Simulation summary

Within SG4, a neutral He interstitial in LaGe3 [R-3m] (48-atom cell, Ge-rich) (remark: doubtful: it includes the strain energy of another functional's geometry) is found to have an energy of formation of 2.25 eV.
A neutral Ca vacancy defect in calcium lanthanum selenide CaLa₃Se₄ [#221] (32-atom supercell, referenced to the pure elements) was studied in PET-MAD-S 1.6 (machine-learned potential), where its energy of formation equals 1.43 eV.
Within r²SCAN, neutral Ni on the P site in barium nickel phosphide Ba₂NiP [#160] (28-atom supercell, referenced to the pure elements) is found to have an energy of formation of 3.05 eV.
Within HSE, a neutral Si vacancy defect (site 1 of 3) in calcium rhodium platinum silicide Ca₂RhPt₃Si₄ [#115] (40-atom supercell, referenced to the pure elements) (remark: doubtful: it includes the strain energy of another functional's geometry) is found to have an energy of formation of 1.32 eV.
Within r2SCAN+D3(BJ)-ATM, a neutral F vacancy defect (5-fold site) in hexagonal rubidium hexafluorogermanate [#186] (36-atom supercell, referenced to the pure elements) (remark: doubtful: it includes the strain energy of another functional's geometry) is found to have an energy of formation of 5.43 eV.
Within r2SCAN+SOC, neutral P on the In site (site 3 of 5) in AlIn₅P₃Sb₃ [#8] (36-atom supercell, referenced to the pure elements) (remark: doubtful: it includes the strain energy of another functional's geometry) is found to have an energy of formation of 2.25 eV.
Within DFT-LDA, neutral Si on the Ge site in GeSiN₂O [#25] (40-atom supercell, referenced to the pure elements) (remark: doubtful: it includes the strain energy of another functional's geometry) is found to have an energy of formation of -2.85 eV.
A neutral Rh vacancy defect in Ca₄RhPd₃ intermetallic [#123] (32-atom supercell, referenced to the pure elements) was studied in PET-OMat-S (machine-learned potential), where its energy of formation equals 0.13 eV.
Within PET-OMat-S (machine-learned potential), neutral Sn on the In site (10-fold site) in Ba₂Sr₃In₅Sn intermetallic [#187] (33-atom supercell, referenced to the pure elements) is found to have an energy of formation of -0.31 eV.
Within r²SCAN, a neutral Pd vacancy in Cs2PdH2 [Pnnm] (30-atom cell, from the pure elements) is found to have an energy of formation of 1.01 eV.
A neutral native Ga interstitial in calcium gallium germanide Ca₃Ga₂Ge₂ [#71] (35-atom supercell, referenced to the pure elements) was studied in r2SCAN+SOC (remark: doubtful: it includes the strain energy of another functional's geometry), where its energy of formation equals 1.77 eV.
A neutral native Se interstitial in Ga₂Se₃ (digallium triselenide) [#12] (supercell of 30 atoms, under gallium-rich conditions) was studied in r2SCAN+D3(BJ), where its energy of formation equals 2.02 eV.
Within r²SCAN, a neutral As vacancy defect (site 5 of 6) in AlGa₆As₆Sb [#160] (42-atom supercell, referenced to the pure elements) is found to have an energy of formation of 3.69 eV.
A neutral F vacancy (site 1 of 3) in KTeOF3 [P21] (24-atom cell, from the pure elements) was studied in DFT-LDA (remark: doubtful: it includes the strain energy of another functional's geometry), where its energy of formation equals 4.66 eV.
Neutral Zn on the Al site (next to 4 Ag, 3 Al and 5 Zn) in Ag₃Zn₄Al₄ intermetallic [#2] (33-atom supercell, referenced to the pure elements) was studied in HSE (remark: doubtful: it includes the strain energy of another functional's geometry), where its energy of formation equals -0.05 eV.
Within r²SCAN, a neutral Li interstitial in Si6Ge5Sn [Pm] (24-atom cell, from the pure elements) is found to have an energy of formation of 0.27 eV.